Computed values

Measurements on CdCl2 (hexagonal, R-3m) find a density of 4.047 g/cm³ (298 K). With PBE+D3(BJ), we obtain for cadmium dichloride (CdCl₂) (space group P-4m2, No. 115) a lattice constant a of 4.044 Å, a lattice constant c of 5.236 Å, a density of 3.556 g/cm³, a mean distance to the nearest neighbour of 2.493 Å and a mean distance from Cl to its 2 nearest neighbours of 2.493 Å.